When an O atom (bonded to 1 In, 2 Ga and 1 Zn at 1.87 to 2.30 Å) in a-InGaZnO4 obtained at a quenching rate of 3 K ps⁻¹ (no defects, quench #2) is calculated with LAK on r2SCAN geometries (remark: such values missed their lab check; a learned potential made the glass), the ¹⁷O NMR quadrupolar coupling parameter C_Q is -3.68 MHz.